First-principles data

Compound	Space group	Theory	Energy spacing of the two uppermost valence bands [eV]
Na5NdW4O16	I41/a	r2SCAN	0.00
LiCdCl3	P21/m	r2SCAN+rVV10	0.00
ordered Mg0.5Cd0.5O	Cm	r2SCAN	0.13
CaSO4	I41/a	r2SCAN	0.13
TbYGeBr2	P3m1	r2SCAN+rVV10	0.00
Bi3ScTi3O12	Pc	r2SCAN	0.09
C11H19ClNNbOSi	P-1	r2SCAN+rVV10	0.05
K3ScS3	C2/m	r2SCAN+rVV10	0.05
Li4SrSb2	R-3m	r2SCAN	0.00
ordered Sr0.5Ca0.5O	P4/mmm	r2SCAN	0.00
Al2VO4(OH)3	C2/m	r2SCAN	0.05
Nd2SiO4Se	Pbcm	r2SCAN	0.00
Bi2Sn3Te6	R-3m	r2SCAN+rVV10	0.30
Na4CuAuAs2	C2/m	r2SCAN	0.12
Ba7B4S13	C2/c	r2SCAN+rVV10	0.00
Li2Mg3H8	Cmce	r2SCAN	0.07
Rb2TiTeO6	R3	r2SCAN	0.14
C13H14FeO5	P-1	r2SCAN+rVV10	0.00
S	C2	r2SCAN+rVV10	0.00
Rb5Au3O2	Pbam	r2SCAN+rVV10	0.00
Ca3InSb3	Pnma	r2SCAN+rVV10	0.01
C14H15AlBCl4NO2	P-1	r2SCAN+rVV10	0.21
Ba3CaP2Br2	Cm	r2SCAN+rVV10	0.03
Li2TiS3	C2/m	r2SCAN	0.00
Na2ZnGeS4	I-4	r2SCAN	0.39
C8H12MgN2O8	P21/c	r2SCAN+rVV10	0.06
K3La2AcSe6	C2/m	r2SCAN+rVV10	0.00
C12H8ClN3OS	P-1	r2SCAN+rVV10	0.11
C9H14Br4	P-1	r2SCAN+rVV10	0.00
BaB2O3(OH)2	P2/c	r2SCAN	0.00
Li5SbS4Cl2	Amm2	r2SCAN	0.29
magnesite (MgCO3)	R-3c	r2SCAN	0.00